Calculated properties

DFT-PBE gives ordered Ge₀.₈₇₅Si₀.₁₂₅ (space group P3m1, trigonal) (+1% isotropic strain within the (0001) plane) a strain-induced change in total energy of 2.112 meV/atom and an average in-plane stress (tensile positive) of 1.391 GPa. DFT-PBEsol predicts that GeCo (space group Pm3̄m, cubic) (ferromagnetic configuration) has a magnetic moment per atom of 0.4 Bohr magnetons per atom. DFT-r2SCAN predicts that ordered Sc₀.₁₂₅Ga₀.₃₇₅Al₀.₅N (space group Cm, monoclinic) has a volume of 11 Å3/atom. DFT-PBE predicts that HfMoWTiO8 (space group Pmmm) (+1% biaxial strain in the (100) plane) has a unit-cell edge length a of 2.983 Å, a lattice parameter b of 6.817 Å, a lattice constant c of 6.985 Å, a calculated density of 7.414 g/cm³, an average distance from each atom to its closest neighbor of 2.023 Å and a shortest Mo–X distance (X in the first shell) of 2.059 Å. DFT-PBE gives Ge2SnN4 (space group P21/m) (remark: doubtful) a directionally averaged hole effective mass (harmonic mean) of 5.965 mₑ. DFT-PBEsol gives Hf₂CN (space group R3̄m, rhombohedral) a N(E) within ~0.2 eV of E_F of 0.228 states/eV per atom. DFT (LDA) predicts that BaSrTiSnO₆ (space group F4̄3m, cubic) (-3% isotropic strain within the (001) plane) has a calculated density of 6.718 g/cm³, an average distance from each atom to its closest neighbor of 2.078 Å, a shortest Ba–X distance (X in the first shell) of 2.726 Å, a distance from Ba to its farthest first-shell neighbor of 2.798 Å and an out-of-plane strain normal to (001) of 2.074 %. PET-OMat-S (machine-learned potential) gives Bi₂InN₃ (space group P3̄m1, trigonal) a lowest zone-center optical phonon frequency (negative if imaginary) of -146.3 cm^-1. DFT-r2SCAN predicts that HfZr2TiO8 (space group P2) (+0.75% shear strain between [010] and [001]) has an average distance from each atom to its closest neighbor of 2.006 Å, a shortest Hf–X distance (X in the first shell) of 2.022 Å and a distance from Hf to its farthest first-shell neighbor of 2.145 Å. DFT-PBEsol gives HfGeO₄ (space group R3̄m, rhombohedral) a m_e* of 0.37 mₑ. DFT-r2SCAN predicts that ordered Hf₀.₅Zr₀.₅O₂ (space group P2₁2₁2, orthorhombic) has a relative energy vs. the P4/nbm polymorph of -18.98 meV/atom. DFT-PBE gives La₄N₂Se₃ (space group Pnnm, orthorhombic) a m_e* of 1.08 mₑ. DFT-PBEsol gives ordered Ba₀.₅Sr₀.₅AlAs (space group Pm, monoclinic) a heat of formation of -0.6 eV per atom. DFT-PBE gives Ta₂VNbO₁₀ (space group Amm2, orthorhombic) (at 10 GPa) a volume of 15 Å3/atom. PBE+D3(BJ) gives ReWS2Se2 (space group P3m1) a unit-cell edge length a of 3.186 Å, a lattice constant c of 12.50 Å, a calculated density of 8.947 g/cm³, an average distance from each atom to its closest neighbor of 2.443 Å, a shortest W–X distance (X in the first shell) of 2.407 Å and a distance from W to its farthest first-shell neighbor of 2.530 Å. MS2 predicts that fcc Cu has a N(E) within ~0.2 eV of E_F of 0.291 states/eV per atom, a Fermi-surface average of v_F of 11.08 10⁵ m/s, an arithmetic mean of the Voigt and Reuss shear moduli of 71.02 GPa, a Hill-averaged Young's modulus of 189.9 GPa, a C11 of 238.8 GPa and a C12 of 172.6 GPa. Experiment gives it a shear modulus of 48.3 GPa (fcc), a Young's modulus of 130 GPa (fcc, 298 K), a C11 of 176.2 GPa (fcc) and a C12 of 121.4 GPa (A1, single crystal, 298 K, adiabatic). DFT-r2SCAN gives an isolated sheet of BAs (remark: without LO-TO splitting) an ω_max(Γ) of 841 cm^-1. DFT-PBEsol gives ordered In₀.₅Ga₀.₅Te (space group I4/mcm, tetragonal) a unit-cell edge length a of 8.262 Å, a lattice constant c of 6.679 Å, a calculated density of 6.407 g/cm³, an average distance from each atom to its closest neighbor of 2.828 Å, a shortest In–X distance (X in the first shell) of 3.339 Å and a distance from In to its farthest first-shell neighbor of 3.471 Å. DFT-PBE gives ordered KCd₀.₅Hg₀.₅Br₃ (space group P4/mmm, tetragonal) (at 4.5 GPa) a N(E) within ~0.2 eV of E_F of 0.044 states/eV per atom. DFT-PBEsol predicts that ReTaAs₃ (space group Cm, monoclinic) has a shortest Ta–X distance (X in the first shell) of 2.535 Å and a distance from Ta to its farthest first-shell neighbor of 3.279 Å. DFT-r2SCAN gives Ga₃As₂Sb (space group P2/m, monoclinic) a N(E) within ~0.4 eV of E_F of 0.451 states/eV per atom. PBE+D3(BJ) predicts that W3MoS7Se (space group P3m1) (remark: doubtful) has an average high-frequency dielectric constant of 12.18. DFT-r2SCAN predicts that ordered Ga₀.₅Al₀.₅Sb (space group Cm, monoclinic) (Cm ordering, 56% unlike pairs) has a heat of formation of -0.2 eV per atom. DFT-r2SCAN gives Fe5Pt3Ni2 (space group P2/m) a N(E) within ~0.2 eV of E_F of 0.503 states/eV per atom, a spin polarisation near the Fermi level of -45.42 % and a largest local spin magnetic moment μ_spin of 3.042 μB.